Simulation summary

When Ga3AlSb4 [P3m1] is calculated with r2SCAN meta-GGA, the hole effective mass mh* harmonically averaged over directions is 0.096 m_0.
We ran DFT (PBEsol) on sodium germanate [Cmc21] and found that its hole effective mass mh* harmonically averaged over directions is 3.314 m_0.
When Cu2InAlO4 [P2/m] is calculated with DFT (PBEsol), the hole effective mass mh* harmonically averaged over directions is 1.123 m_0, the modulus of rigidity (Hill average) is 54.73 GPa, the Young's modulus (Voigt–Reuss–Hill average) is 146.9 GPa, the ν (Hill average) is 0.342 and the polycrystalline P-wave velocity is 6.231 km/s.
When In2NbSbO8 [Cm] is calculated with DFT (PBEsol) (remark: doubtful), the hole effective mass mh* harmonically averaged over directions is 5.515 m_0.
When magnesium hafnate [R3m] is calculated with DFT (PBE), the hole effective mass mh* harmonically averaged over directions is 1.732 m_0, the C11 is 212.5 GPa, the C12 is 107.8 GPa, the C13 is 64.18 GPa and the C33 is 179.5 GPa.
When rutile SnO2 [P42/mnm] (+1% biaxial strain in the (001) plane) is calculated with GLLB-SC, the hole effective mass mh* harmonically averaged over directions is 2.267 m_0.
We ran BLYP on Ba2YTaF12 [C222] (remark: doubtful) and found that its hole effective mass mh* harmonically averaged over directions is 6.155 m_0.
When PbCdTe2 [I4/mcm] is calculated with DFT (PBE) (remark: doubtful: the gap is so narrow that the bands may be inverted), the hole effective mass mh* harmonically averaged over directions is 1.008 m_0.
We ran DFT (PBE) on TiWO5 [Pmn21] (-1.5% biaxial strain in the (100) plane) and found that its hole effective mass mh* harmonically averaged over directions is 2.179 m_0, its elastic strain energy is 5.099 meV/atom and its mean biaxial stress (tension positive) is -3.880 GPa.
When Cs2Sc2SO3 [R-3m] is calculated with PW91 (remark: doubtful), the hole effective mass mh* harmonically averaged over directions is 1.865 m_0.
When MoSeTe [P63mc] is calculated with LDA (VWN), the hole effective mass mh* harmonically averaged over directions is 1.163 m_0.
We ran DFT (PBEsol) on SnGe3O8 [P2] (under uniaxial strain of +2% in the [001] direction, other dimensions fixed) (remark: doubtful) and found that its hole effective mass mh* harmonically averaged over directions is 2.008 m_0.